First-principles data

1. Ba6 Bi1 P3 (Pmn21): r²SCAN+rVV10 magnetic moment per atom 0.00 μ_B/atom
2. Mn3Co4Ge (R-3m), (11-20) surface: r2SCAN surface energy per unit area 2.26 J/m2
3. Pb3 Te4 (R-3m): r²SCAN+rVV10 magnetic moment per atom 0.00 μ_B/atom
4. C3 Mo2 Sm2 (C2/m): r2SCAN width of the photon-energy range with indefinite permittivity 0.00 eV, CIE 1976 a,b chroma 2, L* 70.7, CIELAB a* -1, b* component in CIE L*a*b* color space 1, lowest of the three principal plasma energies 2.26 eV
5. Hf1 Mo1 Tc1 (Cmcm): r²SCAN+rVV10 shear modulus 115 GPa, E 294 GPa
6. Co2HfAl (Fm-3m): r²SCAN, for the best-conducting or the mean polarisation (remark: above a zero of ε1 at 1.19 eV that is too damped to count) lowest plasmon energy ħω_p (highest-conductivity or averaged polarization) 16.86 eV
7. SrV2O5 (Pmmn), temperature: 300, mass of: Sr, mass: 40.0: Boltzmann equation in r²SCAN+U, with Sr's mass set to 40 mean fractional linewidth ⟨Γ/ω⟩ at T = 300 K from the phonon BTE (r2SCAN+U, one element assigned a different mass) 1.38 %, off-diagonal fraction of the phonon thermal conductivity at 300 K in an r2SCAN+U BTE calculation with the mass of one atomic species changed 3.74 %, relative contribution of four-phonon processes to the scattering of heat-carrying modes at 300 K, from the r²SCAN+U Boltzmann transport equation with the atomic mass of one element modified 5.4 %, phonon MFP at 50% κ_L accumulation at 300 K from the r2SCAN+U BTE with the atomic mass of one element modified 24.6 nm
8. La2OS2 (P21/c): r²SCAN, from the elastic constants polycrystalline longitudinal sound velocity 4.97 km s⁻¹, v_t (polycrystal) 2.63 km s⁻¹, elastic Debye temperature 307 K